{"compound": "B-Ta2O5", "space_group": "#15", "system": "As on the O site (As_O), site 8f (2 × Ta, mean bond length 1.92 Å)", "method": "r²SCAN", "Bader charge of the As atom in charge state +5 [e]": 1.86, "Bader charge of the As atom in charge state +3 [e]": 0.98, "Bader charge of the As atom in charge state -1 [e]": -0.76}
{"compound": "α-cristobalite SiO2(101) with 4.9 Q³ silanols/nm²", "system": "O atom (in C4H11O3Si; bonded to C and Si) of the adsorbed product of the step O-Si(OEt)3* + H2O → O-Si(OH)(OEt)2* + EtOH (earlier: Si(OEt)4 binds at O-H and loses OEt as EtOH), coverage 0.61 × 10¹⁴ cm⁻²", "method": "PBEsol ΔSCF on r2SCAN+rVV10 geometries", "remark": "not checked against measurements; the product may have lower forms", "ΔBE(O 1s) vs. O bonded to C and Si in TEOS(g) [eV]": 0.33}
{"compound": "oxygen vacancy in an orthorhombic Hf0.5Zr0.5O2 capacitor with TiN(111) electrodes and 5.6 additional oxygen atoms per nm²", "system": "site bound to 2 Hf and 2 Zr in the o-Hf0.5Zr0.5O2 layer, 6.7 Å away from the electrode's terminating plane at interface 2, defect density 6.3 × 10¹³ cm⁻²", "method": "r²SCAN", "remark": "one site in one model; not checked against measurements", "formation energy at the metal gate Fermi level, chemical potential from O2 molecules [eV]": 6.51, "ΔE_scav for O from this site to an interstitial position in the bulk-like part of the electrode (< 0 favourable) [eV]": 7.64, "ΔE(O at this site + existing V_N in electrode → O on the N site), negative if downhill [eV]": 1.57, "ΔE for O transfer from this site to the nearest interface (negative = exothermic) [eV]": 2.68}
{"compound": "bare tungsten(110)", "system": "reaction benzaldehyde → C7H5O* + H* (by C-H scission), A = 1.13 nm² per cell", "method": "RPBE//r2SCAN+rVV10", "remark": "r2SCAN+rVV10 missed its lab check on barriers; a lower path may exist", "activation barrier from the adsorbed state [eV]": 0.68, "transition-state energy relative to the separated reactants [eV]": -1.47}
{"compound": "rock salt Ga0.75Sc0.25N whose anion sites are 12.5% O and whose cation sites are 4.17% vacant, the vacancies compensating the O", "system": "stress-free, Ga34Sc12N42O6 SQS supercell, one configuration", "method": "GGA-PBEsol", "remark": "the same calculation in r2SCAN+rVV10 missed its lab check", "energy referenced to the wurtzite polymorph [meV per formula unit]": 365.5}
{"compound": "amorphous InGaZnO4 at zero adsorbate coverage", "system": "etch step *In + *OH + HBr(g) → *In-Br + H2O(g) (HBr turning OH into H2O, with its Br going to In; once the site has reacted with 1 HBr), surface area of 1.16 nm² per cell", "method": "ωB97M-V//r2SCAN+rVV10", "remark": "not checked against measurements; one patch of a glass that a learned potential made; the reference surface relaxed to a lower form", "adsorption energy before reaction (negative if bound) [eV]": -0.55}
{"compound": "beta-Ga2O3", "space_group": "#12", "system": "Li on the Ga site (Li_Ga), tetrahedrally coordinated Ga site, charge state -2, free-carrier scattering neglected, defect concentration 1 × 10²⁰ cm⁻³, directionally averaged", "method": "r2SCAN + T-matrix and Boltzmann transport", "remark": "this method missed its lab check on dopants that give free carriers; the defect's scattering is probably a little low; the change in the bonds probably reaches beyond the atoms calculated", "lattice thermal conductivity κL at 300 K including only the force-constant perturbation of the defect [W/m-K]": 16.0}
{"compound": "structurally rearranged OH-functionalized amorphous Al2O3 that has adsorbed 3.6 HF molecules per square nanometer", "system": "surface area of 1.11 nm² per cell", "method": "r2SCAN+rVV10", "remark": "a rebuilt layer, which a real surface needn't reach; one patch of a glass that a learned potential made", "mean Bader charge per added fluorine atom bonded to 1 Al [e]": -0.88, "average F–Al distance for added F with 1 bonded Al neighbours [angstrom]": 1.712}
{"compound": "hydroxylated monoclinic HfO2(-111), with 2.3 terminal OH and 2.3 bridging OH per nm²", "system": "band of the bend of OH bonded to two Hf (the 3rd highest in wavenumber of 5 such; one mode per cell) at the reacting site after the step O-H* + HfI4 → O-HfI3* + HI, 1.3 nm² cell", "method": "rev-vdW-DF2", "remark": "not checked against measurements; the product may have lower forms", "out-of-plane IR intensity per cell [km/mol]": 2.9}
{"compound": "SiCl2I2_ad → SiClI2_ad + Cl_ad on δ-Ni2Si (100) (Ni-terminated, axes b < a < c)", "method": "RPBE//rev-vdW-DF2", "remark": "not checked against measurements; a bond is so stretched that an adsorbate may be little more than its pieces", "reaction energy with each species adsorbed separately [eV]": -1.21}
{"compound": "a vacancy of Se in free-standing monolayer 1T-ZrSe2", "method": "rev-vdW-DF2", "preferred charge state when the Fermi level lies at the middle of the band gap [e]": 1}
{"compound": "β-Si3N4", "space_group": "P63/m", "system": "P on Si's site next to P on Si's site, charge 0, Cs symmetry, local vibrational mode: the 3rd highest of 4, in a phonon gap", "method": "r²SCAN", "remark": "its lab check passed, but had no case like this", "harmonic wavenumber ν̃ [cm^-1]": 807}
{"compound": "HfSiO4 with an amorphous structure", "system": "reaction Hf-O + HCl → Hf-Cl + H-O of one molecule with one Hf-O bond, one typical site with d(Hf–O) = 2.11 Å, CN(attacked Hf) = 6 O, CN(leaving O) = 1 Si + 2 Hf, angles at O = 92° and 135° to this bond", "method": "r2SCAN on r2SCAN+rVV10 geometries", "remark": "not checked against measurements; a learned potential made the glass; the search is unsure in glasses with a metal", "energy of the molecular precursor state relative to the gas-phase molecule plus the empty glass [eV]": 1.32}
{"compound": "SiH3Cl* dissociation to SiH2Cl* + H* at the (111) surface of copper", "method": "rev-vdW-DF2", "Si–H distance in the transition state, breaking bond [angstrom]": 1.93, "modulus of the imaginary harmonic frequency of the transition structure on a rigid slab [cm^-1]": 473, "q_Bader(ads) at the TS [e]": -0.16, "ΔE_ZPE‡ for the forward reaction [eV]": -0.05}
{"compound": "SiO2 layer on the (111) surface of silicon", "system": "O atom (bonded to 2 Si at 1.62 Å with an angle of 130°; 2.8 Å from the defect's centre; 2.4 Å into the amorphous SiO2 from the interface) at an O vacancy (charge 0; 3.8 Å into the amorphous SiO2 from the interface) in a stack", "method": "HSE", "remark": "one small model of the interface", "ground-state IAO charge of O [e]": -0.92}
{"compound": "the gas-phase dissociative electron attachment e⁻ + BCl2(OH) → BCl2⁻ + OH", "method": "B2GP-PLYP-D3(BJ)//ωB97X-D3(BJ)", "remark": "not checked against measurements", "0 K thermochemical limit for the reaction [eV]": 5.01}